Q: What does DFT-PBEsol give for VNbW2C2 [Pm]?
A: The density of electronic states g(E) within roughly 0.2 eV on either side of the Fermi level is 0.431 states/eV per atom, the G_Hill is 162.9 GPa, the E_Hill is 409.6 GPa, the unscreened plasma energy averaged over polarisation directions is 5.248 eV, the directionally averaged resistivity–mean free path product is 10.21 10⁻¹⁶ Ω m² and the Poisson's ratio ν_H in the Hill approximation is 0.257.